Calculated properties

Task: estimate the DFT (r2SCAN) result for RuSi (Pm-3m) (in compression along [111], other stresses relaxed).
Answer: volume change (at 0.8% compressive strain) -0.2 %, volume change (at 2% compressive strain) -0.5 %, volume change (at 4% compressive strain) -1.0 %, volume change (at 6% compressive strain) -1.6 %, volume change (at 8% compressive strain) -2.4 % and volume change (at 10% compressive strain) -3.2 %

Q: What does DFT (r2SCAN) give for an ordered alloy with lanthanum at a site fraction x = 1/16 on the molybdenum sublattice of Mo (molybdenum) (Im-3m) (neutral Mo15La supercell, space group Pm-3m, uniaxial tension along [100], transverse stresses relaxed)?
A: The volume change (at 1% tensile strain) is 0.5 %, the volume change (at 2.5% tensile strain) is 1.3 %, the volume change (at 5% tensile strain) is 2.7 %, the volume change (at 7.5% tensile strain) is 3.9 %, the volume change (at 8.8% tensile strain) is 4.5 % and the volume change (at 10% tensile strain) is 5.0 %.

Q: What does DFT (r2SCAN) give for Ni3Si (trinickel silicide) (Pm-3m) (L1_2 phase, under uniaxial tensile stress along [100]) (remark: run without spin, though a magnetic state lies lower at the highest stress; past the first instability in r2SCAN)?
A: The volume change (at 5% tensile strain) is 2.0 %, the volume change (at 7.5% tensile strain) is 3.2 %, the volume change (at 10% tensile strain) is 4.6 %, the volume change (at 12.5% tensile strain) is 6.0 %, the volume change (at 15% tensile strain) is 7.5 % and the volume change (at 17.5% tensile strain) is 9.0 %.

Q: What does DFT (r2SCAN) give for ZrN (zirconium mononitride) (Fm-3m) (pure shear stress on the (110) plane in the [001] direction)?
A: The volume change (at 21% shear strain) is 0.0 %, the volume change (at 24.5% shear strain) is 0.1 %, the volume change (at 28% shear strain) is 0.1 % and the volume change (at 31.5% shear strain) is 0.3 %.

Q: What does DFT (r2SCAN) give for GaN (gallium(III) nitride) (F-43m) (under uniaxial tension along [110], all other stress components relaxed)?
A: The volume change (at 15% tensile strain) is 5.2 %, the volume change (at 17.5% tensile strain) is 5.6 %, the volume change (at 20% tensile strain) is 5.7 %, the volume change (at 22.5% tensile strain) is 5.7 %, the volume change (at 25% tensile strain) is 5.6 % and the volume change (at 27.5% tensile strain) is 5.1 %.

Q: What does DFT (r2SCAN) give for TaSi2 (P6222) (C40 structure, in tension along [0001], other stresses relaxed)?
A: The volume change (at 1% tensile strain) is 0.6 %, the volume change (at 2.5% tensile strain) is 1.4 %, the volume change (at 5% tensile strain) is 2.8 %, the volume change (at 7.5% tensile strain) is 4.2 %, the volume change (at 10% tensile strain) is 5.9 % and the volume change (at 12.5% tensile strain) is 7.7 %.

Q: What does DFT (r2SCAN) give for ZrO2 (Pca21) (polar orthorhombic structure, axes b < c < a, in tension along [010], other stresses relaxed)?
A: The volume change (at 13.8% tensile strain) is 5.7 %, the volume change (at 15% tensile strain) is 6.3 %, the volume change (at 16.2% tensile strain) is 7.5 % and the volume change (at 17.5% tensile strain) is 9.2 %.